Calculated properties

We ran r2SCAN+U on FeAuO₂ [P4₁2₁2] and found that its total magnetic moment per atom is 0.00 μB per atom.

We ran r2SCAN meta-GGA on CrTiNbO6 [P3] and found that its total magnetic moment per atom is 0.00 μB per atom.

When Mo2IrB6 [Cmcm] is calculated with r2SCAN meta-GGA, the total magnetic moment per atom is 0.00 μB per atom.

We ran r2SCAN meta-GGA on LaYSb₂Se₆ [P2₁/c] and found that its total magnetic moment per atom is 0.00 μB per atom.

When ordered ZnTe₀.₈S₀.₂ [Imm2] is calculated with r2SCAN+rVV10, the total magnetic moment per atom is 0.00 μB per atom.

When KAgS [Cmcm] is calculated with r2SCANh, the total magnetic moment per atom is 0.00 μB per atom.

We ran r2SCAN meta-GGA on Sr₂Pb [Cmce] and found that its total magnetic moment per atom is 0.00 μB per atom.

We ran r2SCAN+rVV10 on TmScRh₂Te₂ [P2₁/m] (remark: 4f moments left out) and found that its total magnetic moment per atom is 0.00 μB per atom.